- Ba2Nb3O9 (P-3m1): r2SCAN vF (rms) 5.75 10⁵ m/s, plasma frequency along the a axis 3.33 eV, intraband plasma frequency for b-axis polarisation 3.33 eV, plasma frequency along the c axis 3.28 eV
- hexagonal Mg2PbN (P63/mmc): r2SCAN vF (rms) 9.36 10⁵ m/s, plasma frequency along the a axis 7.30 eV, intraband plasma frequency for b-axis polarisation 7.30 eV, plasma frequency along the c axis 2.08 eV
- BaRhGeH (P4/nmm): r2SCAN vF (rms) 3.69 10⁵ m/s, intermediate-to-minimum plasma frequency ratio 1.6
- orthorhombic TaO2 (Pca21): r2SCAN vF (rms) 1.28 10⁵ m/s, plasma frequency along the a axis 1.20 eV, intraband plasma frequency for b-axis polarisation 0.66 eV, plasma frequency along the c axis 1.11 eV
- hexagonal V3C2P (P63/mmc): r2SCAN vF (rms) 3.40 10⁵ m/s, plasma frequency along the a axis 4.33 eV, intraband plasma frequency for b-axis polarisation 4.33 eV, plasma frequency along the c axis 4.75 eV
- VCoAs (F-43m): r2SCAN vF (rms) 1.95 10⁵ m/s, plasma frequency along the a axis 2.34 eV, intraband plasma frequency for b-axis polarisation 2.34 eV, plasma frequency along the c axis 2.34 eV
- ScZn3 (Pm-3m): r2SCAN vF (rms) 5.82 10⁵ m/s, plasma frequency along the a axis 6.73 eV, intraband plasma frequency for b-axis polarisation 6.73 eV, plasma frequency along the c axis 6.73 eV
- tetragonal LiAg2Sb (I4/mmm): r2SCAN vF (rms) 7.40 10⁵ m/s, plasma frequency along the a axis 3.66 eV, intraband plasma frequency for b-axis polarisation 3.66 eV, plasma frequency along the c axis 4.57 eV